SevenNet-l3i5 (machine-learned potential) gives anatase-type SnO2 [I41/amd] an E_form of -1.58 eV atom⁻¹. Experimentally, SnO2 (cassiterite, P42/mnm) has a formation enthalpy of -580.8 kJ/mol (298.15 K).
r2SCAN+D3(BJ) gives trigonal Hf2 Nb1 S3 Te3 [No. 156] an E_form of -1.19 eV atom⁻¹.
DFT (PBEsol) gives rhombohedral barium metatitanate an E_form of -3.19 eV atom⁻¹. Experiment gives BaTiO3 (P4mm) a formation enthalpy of -1659.8 kJ/mol (298 K).
PET-OMat-S (machine-learned potential) predicts that tetragonal Hg7 S1 Te6 [No. 119] has an E_form of -0.14 eV atom⁻¹.
DFT (PBEsol) gives monoclinic Al2 As3 In1 [No. 8] (Cm-ordered) an E_form of -0.35 eV atom⁻¹.
DFT (PBEsol) gives cubic Cu2 Pb1 Sn3 [No. 224] an E_form of 0.06 eV atom⁻¹.
MS-PBEl gives cubic Nb1 Ni7 [No. 225] (remark: doubtful) an E_form of -0.06 eV atom⁻¹.
r2SCAN meta-GGA gives rhombohedral ordered Hf1.5Ti1.5Ir [No. 155] an E_form of -0.53 eV atom⁻¹.